DFT results

Compound	Space group	System	Functional	Remark	Density of states within about 0.4 eV of the Fermi level [states/eV per atom]
MgPt2Ga intermetallic	I4/mmm	Zn-on-Mg substitution, 1 in every 8 substituted	HSE06 hybrid DFT	-	0.195
lanthanum tantalum nitride (LaTa2N4)	Cmcm	neutral Ta vacancy defect, 42 atoms per supercell	HSE06 hybrid DFT	-	0.035
tin germanide (SnGe13)	P1	neutral Sn self-interstitial, 28 atoms per supercell	DFT-LDA	doubtful: a label or description may not fit the structure that was computed	0.172
hafnium niobium boride (HfNb2B4)	Immm	neutral interstitial O, 35 atoms per supercell	DFT (PBEsol)	-	0.194
CaPd2GeSi	P4/nmm	neutral Pd vacancy defect (5-fold site), 30 atoms per supercell	HISS	-	0.354
ThPo2Br2	C2/m	S-on-Br substitution, 1 in every 12 substituted	N12	-	0.203
NbVMo6 intermetallic	Amm2	-	r2SCAN meta-GGA	-	0.499
rock-salt niobium carbide	Fm-3m	-	mBEEF	-	0.363